Calculated properties

Compound  Symmetry  System  Method  Remark  Average DOS within approximately ±0.4 eV of the Fermi level [states/eV per atom]
La1 Pt3 Si1  Pmm2, orthorhombic  -  r2SCAN+D3(BJ)  -  0.487
Mo1 Nb1 S4  P-6m2, hexagonal  neutral Nb_Mo, supercell of 24 atoms  GFN1-xTB (tight binding)  -  0.699
Se8 Sn3 Ti1  C2/m, monoclinic  Sb_Se (site 3 of 4), 12.5% Sb substitution  LDA  -  0.326
N8 Ti7 W1  P-3m1, trigonal  neutral V_Ti (site 1 of 3), supercell of 32 atoms  PBEsol  -  0.498
Br3 Ru1  P63/mcm, hexagonal  -  PBE  doubtful  0.625
Re4 S3 Se2 Te3  Cm, monoclinic  -  rev-vdW-DF2  -  0.324
ordered Hf0.4Zr0.6N  C2/m, monoclinic  -  revTPSS  -  0.318
NbWSe4  C2/m  -  r2SCAN+D3(BJ)  -  0.431
Zr2AlC MAX phase  -  neutral V_C, supercell of 32 atoms  r2SCAN  -  0.427
Re  P63/mmc, hexagonal  -  PBE  -  0.737
Si4 Ta1 Ti1  P21/m, monoclinic  -  r2SCAN  -  0.376
Sn2SiGe3  P3m1  -  PBEsol  -  0.091